First-principles data

Q: What does r²SCAN with HSE06 band edges give for a hydrogen interstitial in Zn5SeS4 (I-4m2)?
A: The transition level above valence band (+1/-1) is 1.88 eV and the transition level below conduction band (+1/-1) is 1.16 eV.

Task: estimate the HSE06 hybrid DFT result for a hydrogen interstitial in β-yttrium disilicate (C2/m).
Answer: transition level above valence band (+1/-1) 4.32 eV and transition level below conduction band (+1/-1) 2.28 eV

Q: What does r²SCAN with HSE06 band edges give for a missing phosphorus atom in filled skutterudite CeFe4P12 (Im-3)?
A: The transition level above valence band (+2/+1) is 0.40 eV and the transition level below conduction band (+2/+1) is 0.75 eV.

Task: estimate the r²SCAN+rVV10 with HSE06 band edges result for N on Se's site in Cs2Ac2ZrSe6 (C2/m) (site 4i at 0.23 0 0.31).
Answer: transition level above valence band (+2/+1) 0.30 eV, transition level below conduction band (+2/+1) 2.38 eV, transition level above valence band (0/-1) 0.73 eV and transition level below conduction band (0/-1) 1.95 eV

Q: What does DD-RSH-CAM give for a missing sulfur atom in Ba3SnTeS4 (Cmcm) (site 8g at 0.23 0.23 0.25) (remark: further charges may be stable)?
A: The transition level above valence band (+2/0) is 1.15 eV and the transition level below conduction band (+2/0) is 2.22 eV.

Q: What does DD-RSH-CAM give for a missing fluorine atom in lithium hydrazinium fluoroberyllate (Pna21) (site 4a at -0.0 0.86 0.48)?
A: The transition level above valence band (+2/+1) is 0.52 eV and the transition level below conduction band (+2/+1) is 10.66 eV.

Task: estimate the HSE06 hybrid DFT result for lithium incorporated on the strontium sublattice in Sr3BN3 (P4/mmm) (site 2h at 0.5 0.5 0.29) (remark: further charges may be stable).
Answer: transition level above valence band (0/-1) 0.03 eV and transition level below conduction band (0/-1) 1.30 eV

Task: estimate the r2SCAN meta-GGA result for the silicon-vacancy pair (Si_Al–v_As) in aluminum arsenide (remark: Si_Al–v_As can rearrange into a lower defect).
Answer: transition level above valence band (+2/0) 0.70 eV and transition level above valence band (0/-1) 1.34 eV